* MgNiSi [P4/nmm], neutral Mg interstitial, 48-atom cell: optB86b-vdW (remark: doubtful: a label or description may not fit the structure that was computed) density of states within about 0.4 eV of the Fermi energy 0.482 states/eV per atom
* BPt₂ [P6₃/mmc], substitutional Ru on the Pt site, 1/16 substitution: HSE06 substitution energy E_sub 0.36 eV
* CdZnIn4O8 [R3m]: PBEsol+D3(BJ) calculated max. energy gap near EF 0.413 eV, calculated highest occupied to lowest unoccupied eigenvalue gap 0.413 eV
* As₂In₆PSb₃ [P3m1]: HSE06 calculated highest occupied to lowest unoccupied eigenvalue gap 0.090 eV
* Zr3TaSe7Te [Cm]: BEEF-vdW density of states within about 0.4 eV of the Fermi energy 0.348 states/eV per atom
* N₂OTaY [Pmc2₁], (110) slab, t_film = 9.0 Å: r2SCAN EA 2.50 eV
* NbPd₂ [I4/mmm], (110) slab, t_film = 11.8 Å: r2SCAN+rVV10 surface energy σ 2.16 J/m²
* Au₂Ge₂ScY [P3m1]: PBEsol formation energy -0.85 eV/atom
* As₃GeLiSi [Cc]: r2SCAN Debye temperature from elastic constants 309.9 K
* Al₅Co₄Nb [P4/mmm], (110) slab, t_film = 8.0 Å: r2SCAN calculated band-gap energy 0.00 eV
* B₂Ba₃Rh₇ [C2/m]: rev-vdW-DF2 density of states within about 0.4 eV of the Fermi energy 0.967 states/eV per atom
* chalcopyrite ZnGeSb2 [I-42d], neutral Sb vacancy, 32-atom cell: r2SCAN calculated highest occupied to lowest unoccupied eigenvalue gap 0.000 eV